Calculated properties

Q: What does ωB97X-D3(BJ) give for the gas-phase protonolysis TS for Co(CH₂CHCH₂)(CO)₃ + CH₃CH(CH₃)OH → Co(CH₃CH(CH₃)O)(CO)₃ + CH₃CHCH₂ (singlet path)?
A: The H-C distance (forming bond) is 1.39 Å and the Mayer bond order between the bond-forming H and C atoms is 0.55.

Task: estimate the ωB97X-D3(BJ) result for the transition state for the gas-phase protolysis reaction Rh(CH₂CHCH₂)₃ + CH₃CH₂OH → Rh(CH₂CHCH₂)₂(CH₃CH₂O) + CH₃CHCH₂ (singlet path).
Answer: H-C distance (forming bond) 1.34 Å and Mayer bond order between the bond-forming H and C atoms 0.58

Task: estimate the ωB97X-D3(BJ) result for the transition state of the gas-phase protolysis W(CH3)6 + CH3OH → W(CH3O)(CH3)5 + CH4 (singlet path).
Answer: H-C distance (forming bond) 1.39 Å and Mayer bond order between the bond-forming H and C atoms 0.45

Q: What does ωB97X-D3(BJ) give for the transition state of the gas-phase protolysis Al(CH3CH(CH3)O)(CH3)2 + CH3SH → Al(CH3CH(CH3)O)(CH3S)(CH3) + CH4 (singlet path)?
A: The H-C distance (forming bond) is 1.53 Å and the Mayer bond order between the bond-forming H and C atoms is 0.28.

Q: What does ωB97X-D3(BJ) give for the reactant-side complex in the gas-phase protolytic ligand exchange Al(CH₃)₂Cl + CH₃CH(CH₃)OH → Al(CH₃CH(CH₃)O)(CH₃)Cl + CH₄ (singlet)?
A: The d(H–C) for the bond formed by the reaction is 2.97 Å and the Mayer bond index of the H-C bond that the reaction creates is 0.00.

Task: estimate the ωB97X-D3(BJ) result for the transition state for the gas-phase protolysis reaction Rh(CH₂CHCH₂)(CO)₂ + PH₃ → Rh(PH₂)(CO)₂ + CH₃CHCH₂ (singlet path, step 2 of 2).
Answer: d(H–C) for the bond formed by the reaction 1.61 Å and Mayer bond index of the H-C bond that the reaction creates 0.35

Q: What does ωB97X-D3(BJ) give for the transition state of the gas-phase protolysis Si(CH3)3(OCH3) + CH3OH → Si(CH3)2(OCH3)2 + CH4 (singlet path)?
A: The H-C distance (forming bond) is 1.55 Å and the Mayer bond order between the bond-forming H and C atoms is 0.31.

Q: What does ωB97X-D3(BJ) give for the transition state of the gas-phase protolysis Pt(CH3)(cod)(OH) + H2O → Pt(cod)(OH)2 + CH4 (singlet path; cod: 1,5-cyclooctadiene)?
A: The H-C distance (forming bond) is 1.39 Å and the Mayer bond order between the bond-forming H and C atoms is 0.47.

Q: What does ωB97X-D3(BJ) give for the product complex of the gas-phase protolysis Rh(CH2CHCHCH2)Cp + HBr → Rh(CH2CHCHCH2)Br + CpH (singlet)?
A: The d(H–C) for the bond formed by the reaction is 1.10 Å and the Mayer bond index of the H-C bond that the reaction creates is 0.94.

Q: What does ωB97X-D3(BJ) give for the reactant complex of the gas-phase protolysis NbH3Cp2 + HCl → NbH3CpCl + CpH (singlet)?
A: The d(H–C) for the bond formed by the reaction is 2.75 Å and the Mayer bond index of the H-C bond that the reaction creates is 0.00.

Q: What does ωB97X-D3(BJ) give for the gas-phase adduct of Ta(CH₃)Cl₂F₂ with HF preceding protonolysis to TaCl₂F₃ and CH₄ (singlet)?
A: The d(H–C) for the bond formed by the reaction is 3.51 Å and the Mayer bond index of the H-C bond that the reaction creates is 0.00.

Q: What does ωB97X-D3(BJ) give for the reactant complex of the gas-phase protolysis Al(C2H5)Cl2 + HCl → AlCl3 + C2H6 (singlet)?
A: The d(H–C) for the bond formed by the reaction is 4.02 Å and the Mayer bond index of the H-C bond that the reaction creates is 0.00.